{"formula": "V2NbIr3", "sg": "P4/mmm", "xc": "GGA-PBEsol", "density of states within about 0.2 eV of the Fermi energy [states/eV per atom]": 1.007, "G_VRH [GPa]": 128.6, "VRH-averaged elastic modulus E [GPa]": 336.6, "elastic tensor component C11 [GPa]": 512.1, "elastic tensor component C12 [GPa]": 143.4, "elastic tensor component C13 [GPa]": 221.6}
{"formula": "PrNi5", "sg": "P6/mmm", "case": "+0.8% biaxial strain in the (0001) plane", "xc": "MGGAC", "remark": "doubtful", "spin polarization near EF [%]": -45.56, "largest local magnetic moment (spin contribution) [μB]": 1.843}
{"formula": "TiVCr2N4", "sg": "#6", "xc": "HSE", "remark": "doubtful", "theoretical band gap Eg [eV]": 0.00}
{"formula": "MnAg2", "sg": "#12", "xc": "GGA-PBEsol", "magnetic moment per atom [μ_B/atom]": 0.00}
{"formula": "In2AgSb", "sg": "#123", "xc": "GGA-PBEsol", "wavenumber of the lowest-lying optical phonon at the Brillouin zone centre (negative if imaginary) [cm^-1]": -40.02}
{"formula": "LaHBrI", "sg": "P-3m1", "case": "on the lattice of YHBrI", "xc": "GW (G0W0 from HSE06)", "theoretical band gap Eg [eV]": 4.69}
{"formula": "ZrGa2-type TiAl2", "xc": "revTPSS", "density of states within about 0.2 eV of the Fermi energy [states/eV per atom]": 0.436}
{"formula": "NbZr5N5", "sg": "#12", "xc": "DFT-LDA", "remark": "doubtful: it includes the strain energy of another functional's geometry", "E_f [eV atom⁻¹]": -2.08}
{"formula": "Co4NiPd3", "sg": "#166", "xc": "TM", "theoretical band gap Eg [eV]": 0.00}
{"formula": "FePTe", "sg": "#14", "xc": "DFT-LDA", "V/N [Å³ per atom]": 16.1}
{"formula": "Pd2Sn3", "sg": "#194", "case": "(10-10)-plane biaxial strain: -3%", "xc": "SevenNet-l3i5 (machine-learned potential)", "E_strained − E_unstrained [meV per atom]": 8.571, "mean in-plane stress (negative in compression) [GPa]": -1.999}
{"formula": "ordered TaPtGe0.5Si0.5", "sg": "#26", "case": "using the Ta2Ni2GeSi cell parameters", "xc": "vdW-DF2", "density of states within about 0.4 eV of the Fermi energy [states/eV per atom]": 0.510}
{"formula": "Mn4HgGaC2", "sg": "#187", "case": "AFM, alternating (11-20) planes", "xc": "GGA-PBEsol", "density of states within about 0.4 eV of the Fermi energy [states/eV per atom]": 0.800, "largest local magnetic moment (spin contribution) [μB]": 1.840, "E − EFM (FM-initialized reference) [meV per Mn atom]": 90.03}
{"formula": "NiSbSe4", "sg": "#12", "case": "at a pressure of 0.5 GPa", "xc": "HSE", "density of states within about 0.2 eV of the Fermi energy [states/eV per atom]": 0.464}
{"formula": "ordered Rb1.5K0.5HgPb", "sg": "#6", "xc": "GGA-PBEsol", "average Hg-site bond length (2 nearest neighbors) [Å]": 2.857}
{"formula": "AgCd2InSe4", "sg": "#121", "xc": "AM05", "G_VRH [GPa]": 14.55, "VRH-averaged elastic modulus E [GPa]": 40.02, "elastic tensor component C11 [GPa]": 64.34, "elastic tensor component C12 [GPa]": 48.83, "elastic tensor component C13 [GPa]": 48.05}
{"formula": "WC-type MoN", "xc": "DFT-LDA", "Debye characteristic temperature from elastic data [K]": 709.8}
{"formula": "Cu3AgPb2Te6", "sg": "#1", "case": "+3% [001] uniaxial strain", "xc": "SevenNet-0 (machine-learned potential)", "E_strained − E_unstrained [meV per atom]": 0.874, "stress along the uniaxial loading direction (positive for tension) [GPa]": 0.299}
{"formula": "ordered MgSn0.5Si0.5N2", "sg": "#82", "case": "(001)-plane biaxial strain: -4.5%", "xc": "MACE-MPA-0+D3(BJ) (machine-learned potential)", "E_strained − E_unstrained [meV per atom]": 25.77, "mean in-plane stress (negative in compression) [GPa]": -7.858}
{"formula": "CoRhAs2", "sg": "#26", "xc": "PET-OMat-S (machine-learned potential)", "V/N [Å³ per atom]": 14.7}
{"formula": "Zn3SSe2", "sg": "P3m1", "xc": "DFT-LDA", "harmonic average of the effective mass of holes over crystal directions [m_0]": 0.319}
{"formula": "K3MnCl5", "sg": "#140", "case": "spin-polarized, FM", "xc": "GGA-PBEsol", "largest local magnetic moment (spin contribution) [μB]": 4.196}
{"formula": "La2NdAg", "sg": "#139", "xc": "GGA-PBEsol", "V/N [Å³ per atom]": 29.2}
{"formula": "NbMo2CrN4", "sg": "#156", "case": "ordering with P3m1 symmetry, 4% of pairs unlike", "xc": "DFT-LDA", "remark": "doubtful: it includes the strain energy of another functional's geometry", "E_f [eV atom⁻¹]": -0.97}
{"formula": "ordered Cd0.75Mg0.25S0.5Se0.5", "sg": "#65", "case": "-0.5% [010] uniaxial strain", "xc": "M06", "theoretical band gap Eg [eV]": 1.17}
{"formula": "In4BPSb4", "sg": "#160", "xc": "PET-OMat-S (machine-learned potential)", "E_f [eV atom⁻¹]": 0.28}
{"formula": "IrSbTe", "sg": "#31", "case": "using the IrAsTe cell parameters", "xc": "HSE", "theoretical minimum direct band gap [eV]": 1.530}
{"formula": "SnGeSe4", "sg": "P-42c", "xc": "GGA-PBEsol", "wavenumber of the lowest-lying optical phonon at the Brillouin zone centre (negative if imaginary) [cm^-1]": 41.32}
{"formula": "BaOsSbO6", "sg": "#149", "xc": "SevenNet-0 (machine-learned potential)", "bulk modulus K [GPa]": 85}
{"formula": "SC16 GaAs", "xc": "PET-OMAD-S (machine-learned potential)", "G_VRH [GPa]": 38.02, "VRH-averaged elastic modulus E [GPa]": 94.16, "elastic tensor component C11 [GPa]": 108.0, "elastic tensor component C12 [GPa]": 35.95, "elastic tensor component C44 [GPa]": 39.40, "Poisson's ratio from the Hill-averaged bulk and shear moduli": 0.238, "experiment": "GaAs (F-43m): shear modulus = 46.6 GPa, Young's modulus = 116 GPa, Poisson's ratio = 0.24"}
{"formula": "Sn5C3Ge2", "sg": "#156", "xc": "PET-MAD-S 1.6 (machine-learned potential)", "bulk modulus K [GPa]": 81}
{"formula": "Ba4GaTaO8", "sg": "#65", "xc": "GGA-PBEsol", "remark": "doubtful", "electron effective mass [m_0]": 0.52}